Computed values

Crystal  Symmetry  System  Theory  Remark  Result
hafnium(IV) silicate  I41/amd  Nb incorporated on the Si sublattice (Nb_Si), best-case growth conditions for incorporation, μ_Nb = -1.35 eV and μ_Si = -2.27 eV with the elemental standard states as zero  r2SCAN with HSE06 band edges  not converged with the cell's size; not checked against measurements  formation energy with Fermi level at valence band top (charge +1) -2.02 eV; formation energy with Fermi level at valence band top (charge 0) 2.82 eV; formation energy with Fermi level at valence band top (charge -1) 8.57 eV; formation energy with Fermi level at valence band top (charge -2) 15.21 eV; formation energy with Fermi level at valence band top (charge -3) 21.61 eV; formation energy with Fermi level in mid gap 1.60 eV
cubic boron monoarsenide  -  Pt incorporated on the B sublattice (Pt_B), Δμ_i = 0 for all elements, relative to the elemental phases  r2SCAN with HSE06 band edges  not checked against measurements  formation energy with Fermi level in mid gap 2.82 eV; most stable charge with Fermi level in mid gap 0.00 e